[B3LYP-D4/C-PCM] TS2 (Sc(OH)F(H2O)-OSc(OH)2(H2O) + HCl, Sc–O cleavage, Sc2O3 cluster model, aq.), 3 further explicit waters, etchant at 1 mol/L, its parts already together, a path on which the metal first binds the new group; at this point: Sc-O breaks: Sc–O distance to the leaving group = 3.090 Å, imaginary frequency (absolute value) = 78 1/cm